{"compound": "H₂O adsorbate on D0₂₃-type ZrAl₃(110), Al termination", "method": "optB88-vdW//rev-vdW-DF2", "remark": "the same calculation in rev-vdW-DF2 missed its lab check on binding energies", "adsorption free energy in the harmonic approximation at 200 °C and 10 Pa [eV]": 0.50, "adsorption free energy in the harmonic approximation at 300 °C and 10 Pa [eV]": 0.71, "adsorption free energy in the harmonic approximation at 400 °C and 10 Pa [eV]": 0.92}
{"compound": "NO adsorbed on Al/Ru-terminated RuAl(110)", "method": "RPBE//rev-vdW-DF2", "remark": "the same calculation in rev-vdW-DF2 missed its lab check on binding energies", "adsorption free energy in the harmonic approximation at 200 °C and 10 Pa [eV]": -1.23, "adsorption free energy in the harmonic approximation at 300 °C and 10 Pa [eV]": -0.99, "adsorption free energy in the harmonic approximation at 400 °C and 10 Pa [eV]": -0.76}
{"compound": "Ni(PF3)4 adsorbed on Al-terminated Ni2Al3(10-11)", "method": "optB88-vdW//rev-vdW-DF2", "remark": "the same calculation in rev-vdW-DF2 missed its lab check on binding energies", "adsorption free energy in the harmonic approximation at 200 °C and 10 Pa [eV]": 0.63, "adsorption free energy in the harmonic approximation at 300 °C and 10 Pa [eV]": 0.89, "adsorption free energy in the harmonic approximation at 400 °C and 10 Pa [eV]": 1.14}
{"compound": "BH₂Cl adsorbate on Rh(100)", "method": "optB88-vdW//rev-vdW-DF2", "remark": "the same calculation in rev-vdW-DF2 missed its lab check on binding energies; some starts fell apart, so it may be short-lived", "adsorption free energy in the harmonic approximation at 200 °C and 10 Pa [eV]": -0.85, "adsorption free energy in the harmonic approximation at 300 °C and 10 Pa [eV]": -0.59, "adsorption free energy in the harmonic approximation at 400 °C and 10 Pa [eV]": -0.34}
{"compound": "Al(N(CH₃)₂)3 on Al-terminated NiAl(100)", "method": "rev-vdW-DF2", "remark": "this method missed its lab check on binding energies", "adsorption free energy in the harmonic approximation at 200 °C and 10 Pa [eV]": -1.89, "adsorption free energy in the harmonic approximation at 300 °C and 10 Pa [eV]": -1.59, "adsorption free energy in the harmonic approximation at 400 °C and 10 Pa [eV]": -1.28}
{"compound": "Al(C₂H₅)₃ on the Al/Cu-terminated (101) facet of the θ phase of CuAl₂", "method": "rev-vdW-DF2", "remark": "this method missed its lab check on binding energies; some starts fell apart, so it may be short-lived", "adsorption free energy in the harmonic approximation at 200 °C and 10 Pa [eV]": 0.21, "adsorption free energy in the harmonic approximation at 300 °C and 10 Pa [eV]": 0.49, "adsorption free energy in the harmonic approximation at 400 °C and 10 Pa [eV]": 0.77}
{"compound": "IrO₃ adsorbate on Ir(100)", "method": "r2SCAN+rVV10//rev-vdW-DF2", "remark": "the same calculation in rev-vdW-DF2 missed its lab check on binding energies; some starts fell apart, so it may be short-lived", "adsorption free energy in the harmonic approximation at 200 °C and 10 Pa [eV]": -2.93, "adsorption free energy in the harmonic approximation at 300 °C and 10 Pa [eV]": -2.63, "adsorption free energy in the harmonic approximation at 400 °C and 10 Pa [eV]": -2.34}
{"compound": "SiCl₃N(C(CH₃)(NCH₃))(CH₃) adsorbate on the Ni/Si-terminated NiSi (010) facet (Miller indices for b < a < c)", "method": "r2SCAN+rVV10//rev-vdW-DF2", "remark": "the same calculation in rev-vdW-DF2 missed its lab check on binding energies; a lower, chelated state may have been missed", "adsorption free energy in the harmonic approximation at 200 °C and 10 Pa [eV]": -0.42, "adsorption free energy in the harmonic approximation at 300 °C and 10 Pa [eV]": -0.08, "adsorption free energy in the harmonic approximation at 400 °C and 10 Pa [eV]": 0.25}